Crystal & Space group & System & Functional & Result & measured \\
\hline
GaAl$_{3}$As$_{4}$ & Pm & under +0.75% shear between [001] and [100] & PBE & calculated minimum direct band gap 1.044 eV & unstrained Ga0.25Al0.75As (alloy, F-43m): smallest direct gap 2.42 eV (300 K, Schottky barrier photoresponse) \\
HfZrP2Br2 & - & sheet & PET-MAD-S 1.6 (machine-learned potential) & ΔE$_{f}$ -1.1 eV atom⁻¹ & - \\
GaAlNSb & P3m1 & - & vdW-DF & mean density of states in a window of roughly ±0.2 eV centred on E$_{F}$ 0.241 states/eV per atom & - \\
LaLu$_{2}$ScO$_{6}$ & P3m1 & - & PBE & V/N 13 A^3/atom & - \\